PdCd2Ga (space group Fmmm) by PET-OMat-S (machine-learned potential) => maximum phonon frequency at Γ (simulation cell) 179.8 cm⁻¹
ordered Ba$_{0.5}$Sr$_{0.5}$LaF$_{5}$ (space group No. 5) by HSE06 => maximum phonon frequency at Γ (simulation cell) 422.0 cm⁻¹
MnAl2Te4 (space group I-42m), +1.12% shear strain between [001] and [110] by PBEsol => maximum phonon frequency at Γ (simulation cell) 359.7 cm⁻¹, largest local magnetic moment (spin contribution) 4.202 μB, ΔE vs. the undeformed cell 0.223 meV atom⁻¹, shear component of the stress tensor 0.211 GPa
GdGeO (space group No. 12), with the lattice vectors of GdSiO by PBEsol => maximum phonon frequency at Γ (simulation cell) 490.6 cm⁻¹, largest local magnetic moment (spin contribution) 6.799 μB
LiAg$_{5}$In$_{2}$Al$_{4}$Se$_{12}$ (space group No. 82) by PBEsol => maximum phonon frequency at Γ (simulation cell) 372.9 cm⁻¹, mixing enthalpy with respect to I$\bar{4}$ Ag$_{3}$InAl$_{2}$Se$_{6}$ and I$\bar{4}$ Li$_{3}$InAl$_{2}$Se$_{6}$ -1.626 meV atom⁻¹, reciprocal of the direction-averaged inverse hole effective mass 0.368 m_0
Ba$_{4}$SrAu$_{2}$S$_{4}$O$_{4}$ (space group No. 71) by PBEsol => maximum phonon frequency at Γ (simulation cell) 482.0 cm⁻¹
ordered Zn$_{0.25}$Cd$_{0.75}$Sb$_{2}$ (space group No. 1) by PBEsol => maximum phonon frequency at Γ (simulation cell) 195.2 cm⁻¹, mixing enthalpy with respect to Pna21 ZnSb$_{2}$ and Pna21 CdSb$_{2}$ 4.661 meV atom⁻¹
Sc$_{3}$Hf (space group No. 71) by MACE-MPA-0 (machine-learned potential) => maximum phonon frequency at Γ (simulation cell) 201.2 cm⁻¹
AlInGaBAs$_{4}$ (space group No. 6) by r2SCAN => maximum phonon frequency at Γ (simulation cell) 565.6 cm⁻¹, mixing enthalpy with respect to Pmm2 In$_{2}$GaBAs$_{4}$ and Pmm2 Al$_{2}$GaBAs$_{4}$ 4.098 meV atom⁻¹
ordered CoIrSb$_{2}$Te$_{0.5}$Se$_{1.5}$ (space group No. 1) by SOGGA => maximum phonon frequency at Γ (simulation cell) 288.3 cm⁻¹
Cs$_{2}$NaLi$_{3}$F$_{6}$ (space group No. 5) by r2SCAN => maximum phonon frequency at Γ (simulation cell) 531.8 cm⁻¹
TaAu$_{5}$ (space group No. 10) by PET-OMat-S (machine-learned potential) => maximum phonon frequency at Γ (simulation cell) 144.4 cm⁻¹
CoFe$_{4}$ (space group No. 12) by PET-OMat-S (machine-learned potential) => maximum phonon frequency at Γ (simulation cell) 268.0 cm⁻¹
Sc$_{3}$Ni$_{6}$Zn$_{2}$In (space group No. 71) by r2SCAN => maximum phonon frequency at Γ (simulation cell) 278.7 cm⁻¹, mixing enthalpy with respect to Fm$\bar{3}$m ScNi$_{2}$In and Fm$\bar{3}$m ScNi$_{2}$Zn 9.851 meV atom⁻¹
ordered Co$_{2}$Si$_{0.75}$Ge$_{0.25}$ (space group No. 221) by PET-OMat-S (machine-learned potential) => maximum phonon frequency at Γ (simulation cell) 411.6 cm⁻¹, mixing enthalpy with respect to Fm$\bar{3}$m Co$_{2}$Si and Fm$\bar{3}$m Co$_{2}$Ge 2.303 meV atom⁻¹
Cs3AuBr2 (space group Immm) by PBEsol => maximum phonon frequency at Γ (simulation cell) 77.75 cm⁻¹